| Compound | Symmetry | Case | Theory | Volume per atom [Å^3/atom] |
|---|---|---|---|---|
| MoWLa$_2$N$_6$ | Pmm2, orthorhombic | at 5 GPa | SevenNet-0 (machine-learned potential) | 13.1 |